First-principles data

crystal; symmetry; theory; calculated energy gap [eV]
MgCd2HgTe4; R3m; HISS; 1.38